First-principles data

When SnGa4Sb2Te [I-42m, #121] is calculated with r2SCAN+rVV10, the ΔHf is -0.19 eV atom⁻¹. We ran r²SCAN on Sn4Ca3SrO12(001) [Pm, #6] and found that its specific surface energy is 1.48 J m-2. When Co15Fe2Zr2 [R-3m, #166] is calculated with r²SCAN, the modulus of rigidity is 77 GPa and the modulus of elasticity in tension is 203 GPa. We ran HSE on CdAsP [Pna21] and found that its hole Fermi surface complexity factor (HSE06) is 7.2, its minimum effective mass of holes over all directions at the HSE06 level is 0.53 m_e, its HSE06-calculated hole mass mh along the highest-mass direction is 1.02 m_e, its smallest HSE06-calculated vertical energy distance from the hole band to the next band near the VB edge is 0.04 eV, its assured hole Fermi surface complexity factor (HSE06) is 1.3 and its assured HSE06 hole DOS effective mass is 0.92 m_e. When Ni2MgLa [Pnma, #62] is calculated with r²SCAN, the volume is 19.5 Å3/atom. We ran r2SCANh on ZrSr24Ge7O40 [Imm2, #44] and found that its ΔHf is -2.81 eV atom⁻¹. When TiNi6Sb [P4/mmm] is calculated with r²SCAN, the volume is 12.0 Å3/atom. When orthorhombic gadolinium scandate is calculated with HSE (remark: the magnetic order is undecided), the net magnetization is 0.00 Bohr magnetons per atom.